Calculated properties

Sr2PdAu5Ga2 in P4mm by DFT (LDA) → theoretical energy band gap 0.0 eV
Ti2CSb in R-3m, (11-20) facet, 6.4 Å thin film by DFT-PBEsol → theoretical energy band gap 0.0 eV
CaMgW2O8 in I-4 by DFT-PBEsol → highest zone-center phonon frequency of the computed cell 895.8 1/cm
Pt4Pd3 in Immm, (010) facet, 3.9 Å thin film by DFT (LDA) → density of states N(E) averaged over approximately E_F ± 0.2 eV 1.896 states/eV per atom
Al2BP2As in I-4m2, (100) surface, 7.3 Å film by HSEsol (remark: doubtful: it includes the strain energy of another functional's geometry) → surface formation energy 0.9 J/m²
In4Ga4N7As in Pm by DFT-PBEsol → E_f -0.1 eV atom⁻¹
YMn2GeSi in I4mm, (100) facet, 5.8 Å thin film by DFT-PBEsol → surface formation energy 2.2 J/m²
GdBiO3 in Cm by MACE-MPA-0 (machine-learned potential) → bulk modulus 62 GPa
CuInHf2O6 in R3, neutral In-on-Hf antisite (site 1 of 2), 40-atom cell by BEEF-vdW (remark: doubtful) → total spin magnetic moment of the cell 0.999 μ_B
BaSr2Fe2O6 in I4/mmm by DFT-PBEsol (remark: not the ground state) → density of states N(E) averaged over approximately E_F ± 0.4 eV 0.410 states/eV per atom, spin polarization near the Fermi level -64.54 %, isotropic shear modulus μ (Hill approximation) 59.59 GPa, VRH-averaged elastic modulus E 147.9 GPa, stiffness matrix element C11 148.4 GPa, stiffness matrix element C12 53.04 GPa
NbSn3S7Se in P3m1, Bi substituting for Sn (site 3 of 3), 1 in 9 by TM → density of states N(E) averaged over approximately E_F ± 0.4 eV 0.235 states/eV per atom
La4MnOSe6 in P63mc by DFT-HSE06 → theoretical largest spacing between adjacent energy levels near the Fermi level 2.587 eV, theoretical HOMO-LUMO energy gap ΔE_HL 2.587 eV, maximum local spin moment 4.452 μ_B
ZrTi3Nb3 in P21/m, (001) facet, 14.6 Å thin film by DFT-r2SCAN → density of states N(E) averaged over approximately E_F ± 0.2 eV 1.336 states/eV per atom
Ni2In5Au3Ag2 in Imm2 by PET-OMat-S (machine-learned potential) → highest zone-center phonon frequency of the computed cell 188.1 1/cm
NbPt2 in Immm, (110) surface, 9.1 Å film by HISS → density of states N(E) averaged over approximately E_F ± 0.2 eV 0.423 states/eV per atom
BeZnS2 in Pna21, Sb substitutional on Zn, 1 of 8 replaced by DFT-PBEsol → theoretical HOMO-LUMO energy gap ΔE_HL 0.284 eV
Ca9In4N in P-1, neutral native Ca interstitial, supercell size: 28 atoms, reference: pure elements by DFT-HSE06 (remark: doubtful: it includes the strain energy of another functional's geometry) → defect formation enthalpy ΔH_f 1.3 eV
RaHfS3 in Pm, neutral S vacancy (site 1 of 2), 30 atoms/cell by DFT-PBEsol → average outward displacement of the defect's nearest neighbors 0.108 Å, greatest distance moved by any host atom 0.291 Å
KRbZrCl4Br2 in I-4 by RS-DDH → theoretical energy band gap 6.0 eV
BiSbSe3 in Pmn21, atomically thin sheet, 1-layer by HSE06+D3(BJ) (remark: doubtful) → IP 5.6 eV
Ba2Sr2P2O in I4/mmm by SevenNet-0 (machine-learned potential) → bulk modulus 45 GPa
Hf6AlAs2 in P-62m by DFT-r2SCAN → cell volume per atom 19 A^3/atom
Sr3Au2Al7 in C2/m, Hg substitutional on Al (7-fold site), 1 of 21 replaced by HSEsol → density of states N(E) averaged over approximately E_F ± 0.4 eV 0.356 states/eV per atom
Rb2Cu2STe in Amm2, Sb substitutional on S, 1 of 6 replaced by DFT (LDA) → total spin magnetic moment of the cell 1 μ_B, maximum local spin moment 0.649 μ_B
CaIn2Ir4Sn4, thin film exposing the (001) face, ~14 Å thick, indexed on the ordered crystal's axes by DFT-PBEsol → density of states N(E) averaged over approximately E_F ± 0.2 eV 0.444 states/eV per atom
Sr5Ca3Si4 in Pm, neutral Sr vacancy (site 1 of 5), 24 atoms/cell by DFT-r2SCAN → average outward displacement of the defect's nearest neighbors -0.033 Å, greatest distance moved by any host atom 0.329 Å
Hf2TiGa2 in P4/mbm, (100) facet, 3.5 Å thin film by DFT-PBEsol → surface formation energy 2.3 J/m²
CsI2Br in Pnma, (001) facet, 14.5 Å thin film by DFT-r2SCAN → IP 6.3 eV
orthorhombic ZnSiN2 in Pna21, Sb substituting for Zn, 1 in 8 by DFT-r2SCAN → total spin magnetic moment of the cell 1 μ_B, maximum local spin moment 0.188 μ_B
L12 Pt3Ag in Pm-3m, Lu substituting for Ag, 1 in 8 by SevenNet-l3i5 (machine-learned potential) → substitution energy -4.8 eV
RbKCd2As2 in P-3m1 by DFT-PBEsol → cell volume per atom 30 A^3/atom
orthorhombic BeSiN2, Re substitutional on Si, 1 of 8 replaced by DFT-r2SCAN → theoretical largest spacing between adjacent energy levels near the Fermi level 2.180 eV, theoretical HOMO-LUMO energy gap ΔE_HL 0.658 eV